DFT results

Task: estimate the r²SCAN on HSE06 geometries result for Cr on the Al site (CrAl) in aluminum nitride (AlN) (charge 0, spin 3/2, about Cs symmetry, nucleus: Cr with 4 N at 1.95 to 1.98 Å, part of the defect and with the most spin) (remark: not checked against measurements).
Answer: ⁵³Cr quadrupole coupling constant -25.1 MHz

Task: estimate the r²SCAN on HSE06 geometries result for Cr on Ga's site in wurtzite GaN (P63mc) (charge -1, spin 2, about C3v symmetry, nucleus: Cr with 4 N at 2.02 to 2.10 Å, part of the defect and with the most spin) (remark: not checked against measurements).
Answer: ⁵³Cr quadrupole coupling constant -45.2 MHz

Q: What does r²SCAN on HSE06 geometries give for Cr on the Hf site (CrHf) in HZO (HfZrO4) (Pc, monoclinic) (polar orthorhombic phase, Hf and Zr in alternate (001) planes, charge -2, spin 2, about C1 symmetry, nucleus: Cr with 5 O at 2.05 to 2.28 Å, part of the defect and with the most spin) (remark: not checked against measurements)?
A: The ⁵³Cr quadrupole coupling constant is 20.0 MHz.